With rev-vdW-DF2//r²SCAN+rVV10, we obtain for Mo(C6H6)2 adsorbed on a full inhibitor layer of acetylacetone (enol) (bound by Hacac → C5H7O2* + ½ H2; 3.4 per nm²), less one molecule per cell, on clean TiN(100) (1.78 nm² periodic slab model) (remark: not checked against measurements; a structure isn't fully relaxed; its electronic state is in doubt) an E_ads of the molecule (negative = bound) of -0.44 eV.
Calculations on substitutional Pt paired with substitutional Sn (PtSi–SnSi) in Si (total magnetization (μB): 1 for q = +1, 0 for q = 0) with r²SCAN (remark: the spin is unsure) yield a configuration-coordinate difference ΔQ between the q = +1 and q = 0 equilibrium geometries of 2.28 amu^½ Å and a largest atomic displacement between the +1 and 0 charge states of 0.11 Å.